First-principles data

1. TiSTe (space group P3m1), +2.4% equibiaxial strain in (0001): r²SCAN+D3(BJ) lattice parameter a 3.668 angstrom, unit-cell parameter c 18.65 angstrom, ρ 4.758 g cm⁻³, average nearest-neighbor distance 2.548 angstrom, shortest Te–neighbor distance in the first coordination shell 2.802 angstrom, first-shell Te bond distance (max.) 2.804 angstrom
2. AlIn₅NAs₅ (space group Cm): GGA-PBEsol formation enthalpy -0.15 eV atom⁻¹
3. CdLiKSe₂ (space group C2/m): HSE calculated direct band gap 2.430 eV, hole effective mass (harmonic mean over directions) 0.636 m₀
4. C₁₆H₁₁BrO (space group P1): r²SCAN+rVV10+SOC calculated Eg 2.33 eV
5. Pt₈MoTa (space group Cmmm): HSE (remark: doubtful: the average over energy may be far from the value at the Fermi level itself, and can even change the other way) density of states within about 0.2 eV of the Fermi energy 0.654 states/eV per atom
6. V₅Ba₅O₁₄ (space group P3̄m1): r²SCAN-L calculated Eg 0.00 eV
7. C2H6Cd (space group P21/c): revM11 calculated Eg 9.80 eV
8. W₂Al₂O₇ (space group C2/m), at 2.5 GPa: HSE (remark: doubtful: it relaxed to a cell whose proportions differ from the given one's by over 8%) V/N 10.6 Å^3/atom